Simulation summary

| Compound | Space group | Case | Theory | E_sol(Cd) [eV] | Heat of solution of cadmium at its solubility limit [eV] | Cd-induced volume change per dopant atom [Å^3] |
|---|---|---|---|---|---|---|
| HfTi5C5 | C2/m | dilute solid solution of cadmium | r²SCAN | 3.00 | 3.08 | 5.0 |